ordered Ta1.5Nb0.5WCu (Pmm2) was studied in r²SCAN, where its E_f equals 0.05 eV atom⁻¹. Pt3CoIr4Sr8 (R3m) was studied in rVV10 (remark: doubtful: it includes the strain energy of another functional's geometry), where its E_f equals -0.38 eV atom⁻¹. Within TM, Sn4Ge10SiC (P1) (remark: doubtful: it includes the strain energy of another functional's geometry) is found to have an E_f of 0.17 eV atom⁻¹. Zn2Ir2La (I4/mmm) was studied in GGA-PBEsol, where its E_f equals -0.33 eV atom⁻¹. Cd5BeSe6 (P3m1) was studied in MS0 (remark: doubtful: it includes the strain energy of another functional's geometry), where its E_f equals -0.59 eV atom⁻¹. Within MS2, Ag3LiNaKP2 (R3m) (remark: doubtful: it includes the strain energy of another functional's geometry) is found to have an E_f of -0.27 eV atom⁻¹. Experiment gives InAgTe2 (I-42d) a formation enthalpy of -123 kJ/mol. Within GGA-PBEsol, InAgTe2 (I-42d) is found to have an E_f of -0.22 eV atom⁻¹. rocksaline MoMgN2 was studied in RPA@PBEsol (remark: doubtful: it includes the strain energy of another functional's geometry), where its E_f equals -0.94 eV atom⁻¹. AgAuF6 (P312) was studied in r²SCAN, where its E_f equals -1.20 eV atom⁻¹. Within r²SCAN, Mn2IrCo2PtAl2 (P-4m2) is found to have an E_f of -0.66 eV atom⁻¹. ordered Zr0.125Ti0.875S (P-6m2) was studied in PET-MAD-S 1.6 (machine-learned potential), where its E_f equals -1.69 eV atom⁻¹. Al5CoNb (P4/mmm) was studied in PET-OMat-S (machine-learned potential), where its E_f equals -0.38 eV atom⁻¹. Within r2SCAN+rVV10, TiZr2S6 (P-31m) is found to have an E_f of -1.75 eV atom⁻¹. Sn2Mg3S2Te3 (R3m) was studied in r²SCAN, where its E_f equals -0.79 eV atom⁻¹. Within SG4, V6AgAu (Pm-3) is found to have an E_f of 0.08 eV atom⁻¹. Within WC, InAu4Ca5 (P4/mmm) (remark: doubtful: it includes the strain energy of another functional's geometry) is found to have an E_f of -0.68 eV atom⁻¹. Within HSE, Sn2NbS5Se (P3m1) (remark: doubtful: it includes the strain energy of another functional's geometry) is found to have an E_f of -0.58 eV atom⁻¹. Within DFT-LDA, Tl2IrPO8 (Cmmm) (remark: doubtful: it includes the strain energy of another functional's geometry) is found to have an E_f of -1.23 eV atom⁻¹. GaMgLa (P63/mmc) was studied in r2SCAN+D3(BJ), where its E_f equals -0.48 eV atom⁻¹. Na2GeI4 (I4/mmm) was studied in PET-OMAD-S (machine-learned potential), where its E_f equals -0.87 eV atom⁻¹. Within HSE, AuNa2K3O2Te (P-4m2) is found to have an E_f of -1.04 eV atom⁻¹. Within r²SCAN, Ga4Zn2Rh8MgLi (I4/mmm) is found to have an E_f of -0.65 eV atom⁻¹. Within DFT-LDA, Zr4HfC4N (I4/mmm) (remark: doubtful: it includes the strain energy of another functional's geometry) is found to have an E_f of -1.29 eV atom⁻¹. Cr8WTaHf2 (P-4m2) was studied in GGA-PBEsol, where its E_f equals -0.07 eV atom⁻¹.